We ran r2SCAN+rVV10 on Ti in place of Al at the 180° domain wall on (11-20) in wurtzite AlN (the armchair inversion boundary, charge +1, one defect per 107 Å² of wall) and found that its shortest bond length of Ti at its most favourable position at the domain wall is 1.89 angstrom, its Ti Bader charge at the energetically favored wall site is 2.05 e, its shortest bond length of Ti in the energetically favored domain is 1.91 angstrom and its QB(Ti), lower-energy domain is 2.05 e.
When substitutional titanium at the Hf site in the 180° polarization domain wall lying on (100) in Pca2_1 Hf₀.₅Zr₀.₅O₂ (with the tetragonal pattern reversed and the polar layers in register, cations ordered in planes that alternate along c, charge 0, defect at (0, 0, 0) of the non-polar parent's cell, one defect per 51 Å² of wall) is calculated with r2SCAN+rVV10, the shortest bond length of Ti at its most favourable position at the domain wall is 1.84 angstrom, the Ti Bader charge at the energetically favored wall site is 2.34 e, the shortest bond length of Ti in the energetically favored domain is 1.85 angstrom and the QB(Ti), lower-energy domain is 2.35 e.